Simulation summary

[r2SCAN] Ga2InLi (P4/mmm): frequency of the lowest-lying optic mode at the zone centre = 57 1/cm, highest zone-centre vibrational wavenumber excluding the longitudinal-optical (LO) shift = 295 1/cm
[r²SCAN+U] GdTiMoO6 (P212121): frequency of the lowest-lying optic mode at the zone centre = 67 1/cm
[r²SCAN+rVV10] SeS (P4/nmm): frequency of the lowest-lying optic mode at the zone centre = 33 1/cm, highest zone-centre vibrational wavenumber excluding the longitudinal-optical (LO) shift = 566 1/cm